When monoclinic RuP₂O₆ (C2/c, #15) is calculated with r2SCAN, the net spin moment is 0.0 μB/atom.

We ran HSE06 on rhombohedral scandium aluminate (R3c, #161) and found that its net spin moment is 0.0 μB/atom.

When tetragonal Sc₃TiC₂ (P4̄m2, #115) is calculated with r2SCAN, the net spin moment is 0.0 μB/atom.

When tetragonal Li₂MgHfO₄ (P4̄m2, #115) is calculated with r2SCAN, the net spin moment is 0.0 μB/atom.